triclinic CaMgHg2As2 (P1, no. 1)
functional: PBEsol
volume per atom: 23.8 Å^3/atom

trigonal Ta2TiC3 (P-3m1, no. 164), N(C) defect (site 4 of 4), 1 in every 24 substituted
functional: HSE06
N(E) within ~0.4 eV of EF: 0.231 states/eV per atom

rhombohedral MgY3Sc3Se8 (R-3m, no. 166), neutral C(i) defect, 30-atom simulation cell, with respect to the elemental phases
functional: TM
remark: doubtful: it includes the strain energy of another functional's geometry
formation enthalpy: 2.46 eV

Ca3Ag2Zn2P4 (P-3m1), neutral Zn vacancy, 33-atom cell
functional: r2SCAN
N(E) within ~0.4 eV of EF: 0.244 states/eV per atom

HfMo2O8 (Pmn21)
functional: r2SCAN
hole conductivity effective mass (directional harmonic mean): 2.784 m_e

rhombohedral MgZnPbMnO6 (R3, no. 146)
functional: PBEsol
net magnetic moment μ: 0.30 μB per atom

orthorhombic In2SnTeO8(010) (Cmmm, no. 65), 10.5-Å-thick slab
functional: HSE06
IP: 8.49 eV

trigonal InGaAl2N4 (P3m1, no. 156), neutral Al(Ga) defect (site 1 of 2), 48 atoms per supercell
functional: DD-r2SCANH
calculated widest gap in the density of states around EF: 2.784 eV
calculated E_LUMO − E_HOMO: 2.784 eV

orthorhombic Ba4Ti3O10 (Fmm2, no. 42), Hf(Ti) defect (site 1 of 2), 1 in every 6 substituted
functional: HSE06
calculated widest gap in the density of states around EF: 4.037 eV
calculated E_LUMO − E_HOMO: 4.037 eV

orthorhombic Au2Bi2O2SeS (Imma, no. 74)
functional: PBEsol
E_mix (ref. AuBiOS and AuBiOSe, both Cmme): 5.628 meV/atom

In2GaAl2B3P8 (P222)
functional: DD-RSH-CAM
calculated Eg: 1.25 eV

Y2NiF8 (C2/m), neutral F vacancy (next to 1 Ni and 1 Y), 33-atom cell
functional: PBEsol+DMFT
largest long-lived d-shell local moment in the paramagnetic state: 1.935 μB
largest instantaneous d-electron local moment: 1.952 μB

orthorhombic Pb2SSe (Pmn2_1, no. 31)
functional: MACE-MPA-0 (machine-learned potential)
volume per atom: 28.9 Å^3/atom

MgY3Ir3Zn2 (Amm2), (010) surface, 18.3 Å film
functional: SG4
N(E) within ~0.2 eV of EF: 0.438 states/eV per atom

W3Mo2Si10 (I4/mmm)
functional: r2SCAN
N(E) within ~0.4 eV of EF: 0.099 states/eV per atom

rhombohedral ScO (scandium(II) oxide) (R-3m, no. 166), (11-20)-oriented surface, 8.2-Å-thick slab
functional: HISS
remark: doubtful
WF: 2.49 eV